| Compound | Symmetry | Theory | Remark | Top optical phonon [cm-1] |
|---|---|---|---|---|
| CaAgGe | P63/mmc | PET-OMat-S (machine-learned potential) | without LO-TO splitting | 202 |